[RPBE ΔSCF on r2SCAN+rVV10 geometries] clean Ru(0001) surface, surface Ru atom (bonded to 9 Ru, and to N and Mo of the adsorbate; 0.2 Å above the adsorbate-free surface's top heavy atom; one of 3 alike) beside intact adsorbed Mo(NMe2)4, adsorption density 0.99 nm⁻² (remark: its lab check passed, but had no case like this): Fermi-referenced Ru 3d5/2 XPS binding energy calibrated to a single measured peak = 279.98 eV, binding energy offset of the ruthenium 3d5/2 photoemission peak from the substrate's own peak = -0.02 eV